tetragonal PdIrSc2 [No. 123] by r2SCAN meta-GGA -> 3d-projected local density of states at the Fermi level per eV per scandium atom 0.42, 5d-projected local density of states at the Fermi level per eV per iridium atom 0.27, 4d-projected local density of states at the Fermi level per eV per palladium atom 0.18
tetragonal ZnPtGe [No. 129] by r2SCAN meta-GGA -> density of states at the Fermi energy including spin-orbit interaction 0.28 per eV per atom
orthorhombic PbCdKRb [No. 40] by r2SCAN meta-GGA -> rubidium 4p occupation number per atom 6.0, band center ε_4p − E_VBM of occupied Rb states -12.63 eV, potassium 3p occupation number per atom 6.0, band center ε_3p − E_VBM of occupied K states -15.54 eV, cadmium 4d occupation number per atom 10, band center ε_4d − E_VBM of occupied Cd states -8.94 eV
monoclinic C12H12Cl2N4O4Pd [No. 9] by r²SCAN+rVV10 -> E_above_hull 378 meV/atom, cohesion energy 4.70 eV/atom, ρ_calc 1.99 g/cm3
monoclinic NpCsBS4 [No. 11] by r2SCAN meta-GGA -> hole effective mass along b 1.2 m_0, a-axis hole effective mass 2.1 m_0
orthorhombic CeRaO3 [No. 74] by r2SCAN meta-GGA -> valence-band separation E_v1 − E_v2 0.00 eV
orthorhombic barium digermanate [No. 64] by r²SCAN shifted to the HSE06 gap -> photon energy at which the direct absorption coefficient reaches 1 μm⁻¹ 4.21 eV, calculated absorption onset relative to the band gap 0.29 eV, photon energy at which the direct absorption coefficient reaches 10 μm⁻¹ 5.90 eV, direct optical absorption coefficient α at λ = 589 nm 0.00 per μm, ideal PCE at 0.5 μm absorber thickness (direct transitions only) 0.0 %
C23H15BrO [P21] by r²SCAN+rVV10 -> oxygen electric field gradient (V_zz) 17.4 ×10²¹ V/m², O-site field-gradient asymmetry parameter 0.66, magnitude of the O quadrupole coupling constant 10.8 MHz, highest-frequency O NQR line 3.02 MHz, bromine electric field gradient (V_zz) 72.9 ×10²¹ V/m², Br-site field-gradient asymmetry parameter 0.12
Li5NBr2 [Immm] by r2SCAN meta-GGA -> Pugh's ratio B/G 1.58, speed of sound (longitudinal) 4.56 km s⁻¹, transverse sound velocity 2.67 km s⁻¹, mean acoustic wave velocity 2.96 km s⁻¹, Debye temperature 341 K, κ_ph,min 0.83 W m-1 K-1
tetragonal RhRu2V3 [No. 123] by r2SCAN meta-GGA -> plasma energy 4.74 eV, root-mean-square Fermi velocity 3.17 ×10⁵ m/s, resistivity–mean free path product (ρλ) 8.34 ×10⁻¹⁶ Ω m², minimum unscreened plasma frequency 4.28 eV, largest principal plasma frequency 4.95 eV, ρλ along the most favorable axis 7.57 ×10⁻¹⁶ Ω m²
monoclinic Bi3O4F [No. 15] by r2SCAN meta-GGA -> E_g (r2SCAN, no SOC) 2.96 eV
NaAgCdF4 [Imma] by r²SCAN + SOC -> magnitude of the valence-band spin splitting 0.00 meV, k-linear spin-splitting coefficient of the valence band 0.00 eV Å, spin-orbit-induced spin splitting in the conduction band 0.00 meV, conduction-band spin-splitting coefficient α 0.00 eV Å
triclinic C16H26B2N2O8 [No. 1] by r²SCAN+rVV10 -> stiffness coefficient c11 30.3 GPa, stiffness coefficient c12 7.2 GPa, stiffness coefficient c13 23.7 GPa, stiffness coefficient c22 18.5 GPa, stiffness coefficient c23 9.8 GPa, stiffness coefficient c33 42.0 GPa
ZrNbSe4 [C2/m] by r²SCAN+rVV10 -> plasma energy 3.24 eV, root-mean-square Fermi velocity 4.88 ×10⁵ m/s, resistivity–mean free path product (ρλ) 23.5 ×10⁻¹⁶ Ω m², minimum unscreened plasma frequency 1.21 eV, largest principal plasma frequency 4.11 eV, ρλ along the most favorable axis 15.2 ×10⁻¹⁶ Ω m²
orthorhombic IrRh4Fe3 [No. 51] by r2SCAN meta-GGA -> mean atoms-in-molecules (AIM) charge on Fe 0.67 e, mean atoms-in-molecules (AIM) charge on Rh -0.39 e, mean atoms-in-molecules (AIM) charge on Ir -0.42 e
rhombohedral AlGa2Pd4La [No. 166] by r2SCAN meta-GGA -> modulus of elasticity in shear 38.8 GPa, modulus of elasticity in tension 104 GPa, Poisson's coefficient ν 0.35, ρ_calc 8.59 g/cm3, bulk modulus 112 GPa, A^U 0.18